crystal	symmetry	case	functional	remark	result
Pt5SSe8Te	P3m1	neutral Se antisite on the Pt site (site 1 of 5), 45 atoms per supercell	GFN1-xTB (tight binding)	-	average DOS within approximately ±0.4 eV of the Fermi level 0.290 states/eV per atom
tantalum(IV) sulfide	R-3m	Au replacing Ta, substitution level 1/8	DFT-LDA	-	average DOS within approximately ±0.4 eV of the Fermi level 0.475 states/eV per atom
H4La2Te	R-3m	neutral La-site vacancy, supercell size: 49 atoms, reference: pure elements	PET-OMAD-S (machine-learned potential)	-	formation enthalpy 5.9 eV
Ba2Sr4Bi3O2	I4/mmm	(101) surface, 14.9 Å film	MACE-MPA-0 (machine-learned potential)	-	specific surface energy 0.5 J/m2
Al2Ti	P63/mmc	vanadium replacing Ti, substitution level 1/12	GGA-PBEsol	-	average DOS within approximately ±0.4 eV of the Fermi level 0.508 states/eV per atom
Se4TaZr	P-3m1	Bi replacing Se (next to 3 Ta), substitution level 1/16	optB88-vdW	-	average DOS within approximately ±0.4 eV of the Fermi level 0.391 states/eV per atom
TiCo2Al2	R3m	(11-20) surface, 8.2 Å film	GGA-PBEsol	doubtful: the cells may differ in a second way, such as a distortion that only some of them made, so their differences needn't come from the stated change	specific surface energy 1.6 J/m2
KLi2Sb	-	slab cut parallel to the (010) plane, ≈14-Å-thick layer, indices in the ordered crystal's lattice basis	GGA-PBEsol	-	valence band maximum below the vacuum level 3.0 eV
CMg2NTi4	P-3m1	B replacing C, substitution level 1/4	r2SCAN+rVV10	-	average DOS within approximately ±0.4 eV of the Fermi level 0.662 states/eV per atom
Mg2LaZn2Sn2	R-3m	(11-20) surface, 11.7 Å film	r2SCAN meta-GGA	doubtful	average DOS within approximately ±0.2 eV of the Fermi level 0.386 states/eV per atom
Hg3Te4Zn	R3m	(11-20) surface, 11.3 Å thick film	HISS	-	electron affinity 4.1 eV
AgCu2Pt	P4/mmm	(110) surface, 7.9 Å thick film	r2SCAN+SOC	doubtful	average DOS within approximately ±0.2 eV of the Fermi level 0.485 states/eV per atom